Relaxed structures from a DFT study of S substituting for Cu at the coincidence interface of Al-terminated θ-CuAl2(001) with Ta-terminated WC-type TaN(0001)

They can include metastable forms and reference structures, such as a clean host or a free molecule. Learned potentials proposed many of the starting structures, and made any amorphous part.

A slab (Al62Cu31N45Ta60), relaxed in r2SCAN with the first 48 atoms held:
198
Lattice="6.0007 6.0007 0 -12.0015 6.0007 0 0 0 35.52" pbc="T T F"
N 1.68 2.054 13.746
N -9.531 5.256 13.701
N -1.928 5.659 13.749
N 5.671 6.046 13.747
N -4.745 6.469 13.737
N -7.523 7.259 13.728
N -5.535 9.249 13.729
N -1.137 2.862 13.8
N -3.934 3.651 13.75
N 3.668 4.057 13.757
N -6.737 4.447 13.77
N 0.883 4.844 13.791
N 2.879 6.842 13.792
N 0.071 7.654 13.776
N -2.721 8.462 13.771
Ta -2.366 4.076 15.233
Ta -5.137 4.861 15.187
Ta -7.973 5.676 15.172
Ta -0.339 6.023 15.22
Ta -10.721 6.429 15.155
Ta -3.154 6.846 15.186
Ta 1.687 8.048 15.224
Ta -8.712 8.436 15.191
Ta -3.969 9.682 15.174
Ta -6.727 10.421 15.196
Ta -1.525 1.22 15.271
Ta 0.488 3.234 15.269
Ta 2.478 5.23 15.32
Ta -5.948 7.657 15.251
Ta -1.124 8.832 15.311
Cu -6.841 4.748 17.242
Cu -3.059 8.53 17.239
Cu -9.945 7.494 17.337
Cu -5.804 11.642 17.342
Cu -2.603 2.602 17.419
Cu -0.912 4.29 17.423
Al -4.739 3.614 17.632
Al -9.335 5.018 17.601
Al -1.927 6.425 17.613
Al -4.758 6.456 17.589
Al 0.818 6.852 17.598
Al -8.035 9.699 17.561
Al -7.471 7.071 17.698
Al -5.394 9.16 17.7
Al -0.283 1.967 17.804
Al 1.44 4.119 17.8
Al 3.557 6.237 17.795
Al -1.16 8.836 18.72
Ta -1.534 1.257 6.513
Ta 0.467 3.257 6.513
Ta -2.331 4.055 6.514
Ta -5.13 4.853 6.507
Ta 2.467 5.257 6.514
Ta -7.932 5.655 6.5
Ta -0.331 6.055 6.515
Ta -10.735 6.458 6.503
Ta -3.13 6.854 6.507
Ta -5.932 7.655 6.5
Ta 1.669 8.055 6.515
Ta -8.735 8.458 6.504
Ta -1.129 8.854 6.508
Ta -3.931 9.655 6.5
Ta -6.734 10.458 6.504
N 1.665 2.059 7.98
N -1.133 2.856 7.989
N -3.932 3.654 7.987
N 3.665 4.059 7.981
N -6.732 4.454 7.979
N 0.867 4.857 7.99
N -9.534 5.257 7.973
N -1.931 5.655 7.987
N 5.665 6.059 7.98
N -4.732 6.455 7.978
N 2.867 6.856 7.99
N -7.534 7.258 7.973
N 0.069 7.655 7.988
N -2.731 8.455 7.979
N -5.534 9.258 7.973
Ta -1.528 1.251 9.416
Ta 0.472 3.252 9.416
Ta -2.326 4.05 9.414
Ta -5.126 4.849 9.405
Ta 2.473 5.252 9.417
Ta -7.927 5.65 9.396
Ta -0.326 6.05 9.416
Ta -10.729 6.452 9.398
Ta -3.126 6.85 9.405
Ta -5.927 7.651 9.397
Ta 1.674 8.05 9.416
Ta -8.729 8.453 9.401
Ta -1.125 8.849 9.409
Ta -3.927 9.65 9.396
Ta -6.729 10.452 9.401
N -9.531 5.253 10.846
N 1.667 2.058 10.859
N -1.13 2.853 10.879
N -3.93 3.651 10.87
N 3.667 4.057 10.863
N -6.73 4.449 10.861
N 0.871 4.853 10.88
N -1.928 5.653 10.87
N 5.666 6.056 10.86
N -4.731 6.454 10.858
N 2.87 6.853 10.88
N -7.53 7.255 10.851
N 0.07 7.653 10.875
N -2.726 8.454 10.861
N -5.532 9.254 10.851
Ta -1.529 1.252 12.337
Ta 0.471 3.252 12.336
Ta -2.327 4.05 12.325
Ta -5.129 4.849 12.311
Ta 2.473 5.251 12.34
Ta -7.926 5.649 12.295
Ta -0.324 6.051 12.329
Ta -10.731 6.454 12.293
Ta -3.126 6.853 12.311
Ta -5.928 7.652 12.303
Ta 1.673 8.048 12.33
Ta -8.728 8.453 12.305
Ta -1.126 8.851 12.333
Ta -3.925 9.65 12.295
Ta -6.73 10.452 12.306
Cu -3.765 1.935 19.344
Cu -9.146 8.399 19.335
Cu -6.719 10.829 19.321
Cu -6.257 5.238 19.434
Cu -0.295 5.449 19.369
Cu -3.527 7.943 19.449
Al -2.216 3.883 19.828
Al -10.602 6.287 19.884
Al -1.466 1.112 20.376
Al 0.58 3.155 20.399
Al -7.385 7.179 20.648
Al -5.453 9.126 20.645
Al -2.656 10.315 20.603
Al -5.48 3.133 20.725
Al -4.194 5.886 20.703
Al 3.461 4.233 20.767
Al 1.58 6.084 20.758
Al -1.436 7.193 20.775
Cu -3.399 2.179 21.695
Cu -0.507 5.093 21.741
Cu -9.473 8.061 21.688
Cu -6.369 11.211 21.671
Cu -6.467 5.156 21.791
Cu -3.477 8.143 21.822
Al 0.475 1.252 22.834
Al 1.576 4.141 22.913
Al 3.526 6.103 22.918
Al -1.448 3.123 22.973
Al -4.362 4.16 22.975
Al -8.503 6.059 23.003
Al -2.502 6.06 23.033
Al -5.508 7.206 22.97
Al 0.446 7.177 23.027
Al -7.364 9.125 22.962
Al -1.467 9.13 22.982
Al -4.45 10.137 23.071
Cu -3.485 2.078 24.093
Cu -9.389 8.132 24.132
Cu -6.482 11.246 24.11
Cu -6.455 5.121 24.183
Cu -0.466 5.12 24.208
Cu -3.482 8.122 24.265
Al -4.306 5.868 25.099
Al -10.415 6.127 25.066
Cu -5.717 9.104 25.108
Al 0.559 3.043 25.172
Al -1.425 1.277 25.255
Al -5.461 3.091 25.256
Cu -2.54 4.039 25.324
Al 1.671 5.933 25.275
Al -7.276 7.162 25.333
Al -1.427 7.218 25.308
Al 3.69 4.078 25.357
Al -2.477 10.224 25.388
Cu -3.648 1.959 26.536
Cu -6.277 5.062 26.628
Al -3.867 8.047 26.637
Al -0.64 5.036 26.7
Cu -6.187 11.198 26.694
Cu -9.278 7.932 26.759
Al 0.274 1.611 27.448
Al 1.86 4.058 27.461
Al -3.529 5.231 27.513
Al -9.883 5.606 27.539
Al 3.714 6.069 27.547
Al -6.92 9.001 27.461
Al -1.899 2.976 27.759
Al -5.394 3.082 28.017
Al 1.102 6.493 28.049
Al -7.564 6.603 28.124
Al -1.505 7.167 28.143
Cu -4.715 9.521 28.32
Al -2.081 9.794 28.253
Al -5.662 5.304 29.283
Al -3.904 7.422 29.274

A slab (Al62Cu30N45STa60), relaxed in r2SCAN with the first 48 atoms held:
198
Lattice="6.0007 6.0007 0 -12.0015 6.0007 0 0 0 35.52" pbc="T T F"
N 1.68 2.054 13.746
N -9.531 5.256 13.701
N -1.928 5.659 13.749
N 5.671 6.046 13.747
N -4.745 6.469 13.737
N -7.523 7.259 13.728
N -5.535 9.249 13.729
N -1.137 2.862 13.8
N -3.934 3.651 13.75
N 3.668 4.057 13.757
N -6.737 4.447 13.77
N 0.883 4.844 13.791
N 2.879 6.842 13.792
N 0.071 7.654 13.776
N -2.721 8.462 13.771
Ta -2.366 4.076 15.233
Ta -5.137 4.861 15.187
Ta -7.973 5.676 15.172
Ta -0.339 6.023 15.22
Ta -10.721 6.429 15.155
Ta -3.154 6.846 15.186
Ta 1.687 8.048 15.224
Ta -8.712 8.436 15.191
Ta -3.969 9.682 15.174
Ta -6.727 10.421 15.196
Ta -1.525 1.22 15.271
Ta 0.488 3.234 15.269
Ta 2.478 5.23 15.32
Ta -5.948 7.657 15.251
Ta -1.124 8.832 15.311
Cu -6.841 4.748 17.242
Cu -3.059 8.53 17.239
Cu -9.945 7.494 17.337
Cu -5.804 11.642 17.342
Cu -2.603 2.602 17.419
Cu -0.912 4.29 17.423
Al -4.739 3.614 17.632
Al -9.335 5.018 17.601
Al -1.927 6.425 17.613
Al -4.758 6.456 17.589
Al 0.818 6.852 17.598
Al -8.035 9.699 17.561
Al -7.471 7.071 17.698
Al -5.394 9.16 17.7
Al -0.283 1.967 17.804
Al 1.44 4.119 17.8
Al 3.557 6.237 17.795
Al -1.16 8.836 18.72
Ta -1.534 1.257 6.513
Ta 0.467 3.257 6.513
Ta -2.331 4.054 6.514
Ta -5.13 4.853 6.507
Ta 2.467 5.257 6.514
Ta -7.932 5.655 6.5
Ta -0.33 6.055 6.515
Ta -10.735 6.457 6.503
Ta -3.13 6.854 6.507
Ta -5.932 7.655 6.5
Ta 1.669 8.055 6.515
Ta -8.734 8.458 6.504
Ta -1.129 8.854 6.508
Ta -3.931 9.655 6.5
Ta -6.734 10.458 6.504
N 1.665 2.059 7.98
N -1.133 2.856 7.989
N -3.932 3.654 7.987
N 3.666 4.058 7.981
N -6.732 4.454 7.979
N 0.868 4.856 7.99
N -9.534 5.257 7.973
N -1.931 5.655 7.987
N 5.665 6.058 7.98
N -4.732 6.455 7.978
N 2.867 6.856 7.99
N -7.534 7.257 7.973
N 0.069 7.655 7.988
N -2.731 8.455 7.979
N -5.534 9.257 7.973
Ta -1.528 1.251 9.416
Ta 0.472 3.252 9.415
Ta -2.326 4.049 9.414
Ta -5.126 4.849 9.405
Ta 2.473 5.251 9.417
Ta -7.927 5.65 9.396
Ta -0.326 6.05 9.416
Ta -10.729 6.452 9.398
Ta -3.125 6.85 9.405
Ta -5.927 7.65 9.397
Ta 1.674 8.05 9.416
Ta -8.729 8.452 9.401
Ta -1.125 8.849 9.409
Ta -3.927 9.65 9.396
Ta -6.729 10.452 9.401
N -9.531 5.253 10.846
N 1.668 2.058 10.859
N -1.13 2.853 10.879
N -3.93 3.651 10.87
N 3.667 4.057 10.863
N -6.73 4.449 10.861
N 0.871 4.853 10.88
N -1.928 5.653 10.87
N 5.666 6.056 10.86
N -4.731 6.454 10.858
N 2.87 6.853 10.88
N -7.53 7.255 10.851
N 0.07 7.653 10.875
N -2.726 8.453 10.861
N -5.532 9.254 10.851
Ta -1.529 1.252 12.337
Ta 0.471 3.251 12.336
Ta -2.327 4.05 12.325
Ta -5.129 4.849 12.31
Ta 2.473 5.251 12.34
Ta -7.926 5.649 12.294
Ta -0.324 6.051 12.329
Ta -10.73 6.453 12.293
Ta -3.126 6.852 12.31
Ta -5.928 7.651 12.303
Ta 1.673 8.048 12.329
Ta -8.728 8.453 12.304
Ta -1.126 8.85 12.333
Ta -3.925 9.649 12.295
Ta -6.73 10.452 12.305
Cu -9.171 8.424 19.313
Cu -6.733 10.841 19.311
Cu -3.759 1.951 19.35
Cu -6.307 5.271 19.433
Cu -0.294 5.445 19.382
Cu -3.553 7.989 19.445
Al -2.281 3.955 19.837
Al -10.632 6.324 19.879
Al -1.497 1.168 20.385
Al 0.522 3.203 20.405
Al -7.431 7.208 20.625
Al -5.476 9.137 20.631
Al -2.712 10.337 20.577
Al -5.486 3.151 20.703
Al 3.38 4.314 20.701
Al -4.226 5.921 20.656
Al 1.536 6.16 20.803
Al -1.431 7.218 20.753
Cu -9.531 8.125 21.633
Cu -6.427 11.234 21.635
Cu -3.435 2.235 21.733
Cu -6.528 5.172 21.773
Cu -0.512 5.172 21.785
Cu -3.493 8.171 21.822
Al 0.44 1.257 22.781
Al -1.436 3.17 22.939
Al -4.417 4.241 22.899
Al 1.52 4.222 22.923
Al -8.649 6.087 22.893
Al -2.524 6.121 22.922
Al 3.476 6.2 22.927
Al -5.578 7.275 22.865
Al -7.46 9.192 22.88
Al -1.51 9.153 22.926
Al -4.515 10.156 23.047
Al 0.459 7.28 23.109
Cu -9.525 8.2 24.024
Cu -6.51 5.151 24.127
Cu -6.519 11.254 24.056
Cu -3.481 2.246 24.189
Cu -0.457 5.218 24.26
Cu -3.451 8.148 24.333
Cu -5.827 9.035 25.019
Al 3.476 4.277 25.246
Al -10.574 6.284 25.227
Al -7.637 7.167 25.205
Al -1.449 1.21 25.308
Al 0.559 3.088 25.326
Al -8.762 4.388 25.302
Al 1.634 6.241 25.419
Cu -1.911 3.659 25.51
Al -5.125 6.689 25.49
Al -4.466 4.104 25.561
Al -2.481 6.168 25.562
Al -0.857 8.487 25.593
Cu -6.653 5.001 26.52
Cu -9.363 8.238 26.511
Cu -6.47 11.186 26.524
Al -0.43 5.149 26.841
Cu -3.442 2.244 26.873
Al -3.711 8.255 26.924
Al -7.011 8.952 27.281
Al 1.857 4.168 27.614
Al 3.66 6.131 27.65
Al -4.428 10.675 27.603
Al 0.771 1.183 27.707
Al -8.367 6.445 27.811
Al -1.203 2.761 27.868
Al -2.93 4.759 27.938
Al -5.374 3.411 28.047
Al -5.212 6.247 28.113
Al -1.496 7.211 28.095
Al 1.131 6.754 28.175
Al -1.988 9.801 28.194
S -6.827 7.599 29.171

A slab (Al62Cu31N45Ta60), relaxed in r2SCAN with the first 48 atoms held:
198
Lattice="6.0007 6.0007 0 -12.0015 6.0007 0 0 0 35.52" pbc="T T F"
N 1.68 2.054 13.746
N -9.531 5.256 13.701
N -1.928 5.659 13.749
N 5.671 6.046 13.747
N -4.745 6.469 13.737
N -7.523 7.259 13.728
N -5.535 9.249 13.729
N -1.137 2.862 13.8
N -3.934 3.651 13.75
N 3.668 4.057 13.757
N -6.737 4.447 13.77
N 0.883 4.844 13.791
N 2.879 6.842 13.792
N 0.071 7.654 13.776
N -2.721 8.462 13.771
Ta -2.366 4.076 15.233
Ta -5.137 4.861 15.187
Ta -7.973 5.676 15.172
Ta -0.339 6.023 15.22
Ta -10.721 6.429 15.155
Ta -3.154 6.846 15.186
Ta 1.687 8.048 15.224
Ta -8.712 8.436 15.191
Ta -3.969 9.682 15.174
Ta -6.727 10.421 15.196
Ta -1.525 1.22 15.271
Ta 0.488 3.234 15.269
Ta 2.478 5.23 15.32
Ta -5.948 7.657 15.251
Ta -1.124 8.832 15.311
Cu -6.841 4.748 17.242
Cu -3.059 8.53 17.239
Cu -9.945 7.494 17.337
Cu -5.804 11.642 17.342
Cu -2.603 2.602 17.419
Cu -0.912 4.29 17.423
Al -4.739 3.614 17.632
Al -9.335 5.018 17.601
Al -1.927 6.425 17.613
Al -4.758 6.456 17.589
Al 0.818 6.852 17.598
Al -8.035 9.699 17.561
Al -7.471 7.071 17.698
Al -5.394 9.16 17.7
Al -0.283 1.967 17.804
Al 1.44 4.119 17.8
Al 3.557 6.237 17.795
Al -1.16 8.836 18.72
Ta -1.534 1.257 6.513
Ta 0.467 3.257 6.513
Ta -2.331 4.054 6.514
Ta -5.13 4.853 6.507
Ta 2.467 5.257 6.514
Ta -7.932 5.655 6.5
Ta -0.331 6.055 6.515
Ta -10.735 6.458 6.503
Ta -3.13 6.854 6.507
Ta -5.932 7.655 6.5
Ta 1.669 8.055 6.515
Ta -8.735 8.458 6.504
Ta -1.129 8.854 6.508
Ta -3.931 9.655 6.5
Ta -6.734 10.458 6.504
N 1.665 2.059 7.98
N -1.133 2.856 7.989
N -3.932 3.654 7.987
N 3.665 4.059 7.981
N -6.732 4.454 7.979
N 0.868 4.856 7.99
N -9.534 5.257 7.973
N -1.931 5.655 7.987
N 5.665 6.059 7.98
N -4.732 6.455 7.978
N 2.867 6.856 7.99
N -7.534 7.257 7.973
N 0.069 7.655 7.988
N -2.731 8.455 7.979
N -5.534 9.258 7.973
Ta -1.528 1.251 9.416
Ta 0.472 3.252 9.415
Ta -2.326 4.05 9.414
Ta -5.126 4.849 9.405
Ta 2.473 5.251 9.417
Ta -7.927 5.65 9.396
Ta -0.326 6.05 9.416
Ta -10.729 6.452 9.399
Ta -3.126 6.85 9.405
Ta -5.927 7.65 9.397
Ta 1.674 8.05 9.416
Ta -8.729 8.452 9.401
Ta -1.125 8.849 9.409
Ta -3.927 9.65 9.396
Ta -6.729 10.452 9.401
N -9.531 5.253 10.846
N 1.668 2.058 10.859
N -1.131 2.853 10.878
N -3.93 3.651 10.87
N 3.667 4.057 10.863
N -6.73 4.449 10.861
N 0.871 4.853 10.88
N -1.928 5.653 10.87
N 5.666 6.056 10.86
N -4.731 6.454 10.858
N 2.871 6.853 10.88
N -7.53 7.255 10.851
N 0.07 7.653 10.875
N -2.726 8.454 10.861
N -5.532 9.254 10.851
Ta -1.529 1.252 12.337
Ta 0.471 3.251 12.336
Ta -2.327 4.05 12.325
Ta -5.129 4.849 12.311
Ta 2.473 5.251 12.34
Ta -7.926 5.649 12.295
Ta -0.324 6.051 12.329
Ta -10.731 6.453 12.293
Ta -3.126 6.852 12.31
Ta -5.928 7.652 12.303
Ta 1.673 8.048 12.33
Ta -8.729 8.454 12.305
Ta -1.126 8.85 12.333
Ta -3.925 9.65 12.295
Ta -6.73 10.452 12.306
Cu -9.15 8.401 19.306
Cu -6.738 10.831 19.291
Cu -3.778 1.97 19.353
Cu -0.314 5.448 19.381
Cu -6.309 5.259 19.455
Cu -3.553 7.995 19.453
Al -2.298 3.965 19.853
Al -10.647 6.323 19.86
Al -1.511 1.176 20.37
Al 0.514 3.198 20.389
Al -8.69 4.347 20.611
Al -7.41 7.193 20.646
Al -5.471 9.133 20.62
Al -5.516 3.142 20.742
Al 3.354 4.314 20.658
Al -4.223 5.931 20.681
Al 1.514 6.163 20.791
Al -1.459 7.213 20.762
Cu -9.541 8.093 21.612
Cu -6.431 11.229 21.588
Cu -3.459 2.215 21.741
Cu -6.481 5.186 21.831
Cu -0.528 5.172 21.788
Cu -3.502 8.164 21.846
Al 0.408 1.255 22.749
Al -7.476 9.146 22.802
Al -1.465 3.167 22.937
Al -4.372 4.23 22.919
Al 1.511 4.178 22.9
Al -8.592 6.075 22.93
Al 3.46 6.173 22.879
Al -1.526 9.18 22.939
Al -2.518 6.143 23.007
Al -5.543 7.257 22.968
Al 0.431 7.27 23.104
Al -4.485 10.159 23.054
Cu -9.524 8.153 24.007
Cu -6.545 11.227 23.967
Cu -3.496 2.191 24.194
Cu -6.418 5.145 24.219
Cu -0.458 5.191 24.26
Cu -3.46 8.152 24.388
Cu -5.953 8.973 24.879
Al -10.585 6.202 25.147
Al 0.519 3.021 25.238
Al 3.499 4.15 25.192
Al -1.455 1.132 25.254
Al -8.711 4.367 25.328
Al -7.658 7.087 25.306
Al 1.669 6.125 25.401
Cu -1.959 3.652 25.506
Al -0.823 8.432 25.467
Al -4.478 4.081 25.586
Al -2.499 6.205 25.715
Al -5.061 6.794 25.76
Cu -6.364 10.985 26.398
Cu -9.528 8.051 26.508
Cu -6.647 5.015 26.612
Cu -3.367 2.064 26.839
Al -0.398 5.054 26.826
Al -4.745 9.252 27.121
Al 1.84 4.028 27.631
Al 3.796 5.946 27.608
Al -7.531 9.158 27.566
Al -0.919 2.543 27.726
Al -11.147 6.598 27.776
Al -5.47 3.123 27.915
Al -2.876 4.34 27.915
Al -8.425 6.379 27.988
Al -1.328 7.159 28.038
Cu -6.128 7.292 27.998
Al -2.271 9.661 28.083
Al 1.252 6.558 28.194
Al -3.879 6.736 28.372
Al -6.262 5.219 29.221
